Calculated properties

Calculations on Li2CoSiO4 (space group Pmn2_1, no. 31) with r2SCAN+U yield a magnetic moment of 0.00 μB/atom. Calculations on Hg2Sb2O7 pyrochlore with r2SCAN yield a magnetic moment of 0.00 μB/atom. With r2SCAN, we obtain for V3Ni4Pt2 (space group Immm, no. 71) a magnetic moment of 0.00 μB/atom. Calculations on Cs6RbSiAs7S15 (space group P1, no. 1) with r2SCAN yield a magnetic moment of 0.00 μB/atom. Calculations on Cr2MoO6 (space group P4_2/mnm, no. 136) with r2SCAN+U yield a magnetic moment of 0.00 μB/atom. With r2SCAN, we obtain for BiMgTaO6 (space group P4_2nm, no. 102) a magnetic moment of 0.00 μB/atom. Calculations on Ni6V2O9 (space group C2/m, no. 12) with HSE06 yield a magnetic moment of 0.00 μB/atom. Calculations on Ir9O (space group C2/m, no. 12) with r2SCAN yield a magnetic moment of 0.00 μB/atom. With HSE06, we obtain for LaSiCN (space group Cmce, no. 64) a magnetic moment of 0.00 μB/atom. With HSE06, we obtain for La7YGa8O24 (space group R32) a magnetic moment of 0.00 μB/atom. Calculations on Ta6Os (space group I4/mmm, no. 139) with r2SCAN yield a magnetic moment of 0.00 μB/atom. With PBEsol, we obtain for BaTm63 (space group Fm-3m, no. 225) (remark: 4f moments left out) a magnetic moment of 0.00 μB/atom. Calculations on MgTi6C3O6 (space group P-31m) with r2SCAN yield a magnetic moment of 0.00 μB/atom. Calculations on K6Ta4O13 (space group P4/mmm) with HSE06 yield a magnetic moment of 0.00 μB/atom. Calculations on NH4TlGe2Cl6 (space group P21) with r2SCAN+rVV10 yield a magnetic moment of 0.00 μB/atom. With HSE06, we obtain for Sr2MoH6 (space group R-3m) (remark: the magnetic order is undecided) a magnetic moment of 0.22 μB/atom.